Computed values

crystal	space group	functional	remark	result
HfZrPt<sub>2</sub>Ga<sub>4</sub>	Amm2	HSE	-	compression modulus 158 GPa
BaCaBiBr	R-3m	GGA-PBEsol	doubtful: two programs disagree under PBEsol	hole effective mass (harmonic mean over directions) 1.355 mₑ